Formula	Space group	System	Method	Remark	Result
(110) WMo2Co2 surface	I4mm, #107	8.8 Å slab	HSE12	-	mean density of states in a window of roughly ±0.2 eV centred on EF 0.339 states/eV per atom; spin polarisation in the vicinity of the Fermi level 16.32 %; largest atomic spin magnetic moment 1.917 Bohr magnetons
NbWSSe3	Pmn21	sheet, 1 layer	rVV10	-	mean density of states in a window of roughly ±0.2 eV centred on EF 0.493 states/eV per atom
TaW	Fd-3m	(110) surface, 9.1 Å film	HSE06 hybrid DFT	-	mean density of states in a window of roughly ±0.2 eV centred on EF 0.655 states/eV per atom
Fe2Co3	-	(0001)-oriented film, ~10 Å slab cut parallel to {111} of the cubic parent structure, with Ru occupying the outermost Fe sites	HSE06 hybrid DFT	-	mean density of states in a window of roughly ±0.2 eV centred on EF 0.391 states/eV per atom; spin polarisation in the vicinity of the Fermi level 1.70 %; largest atomic spin magnetic moment 2.163 Bohr magnetons
(100) Ir2Co surface	C2/m, #12	14.0 Å slab	DFT (PBEsol)	-	mean density of states in a window of roughly ±0.2 eV centred on EF 1.313 states/eV per atom; spin polarisation in the vicinity of the Fermi level -7.55 %; largest atomic spin magnetic moment 1.483 Bohr magnetons
(100) Mg6RhAg surface	I4/mmm, #139	6.8 Å slab	HSE06 hybrid DFT	doubtful	mean density of states in a window of roughly ±0.2 eV centred on EF 0.273 states/eV per atom
SrAuCuSi2	I-4m2	(100) surface, 6.4 Å film	WC	doubtful	mean density of states in a window of roughly ±0.2 eV centred on EF 0.380 states/eV per atom
(100) Ni2CuIn surface	I-4m2, #119	9.3 Å slab	DFT (PBEsol)	-	mean density of states in a window of roughly ±0.2 eV centred on EF 0.756 states/eV per atom